First-principles data

Crystal, Space group, Theory, Calculated widest DOS gap near the Fermi level EF [eV], Calculated electronic gap between occupied and empty levels [eV]
tetragonal Pt2TiZrSi2, No. 115, r2SCAN+rVV10, 1.212, 1.212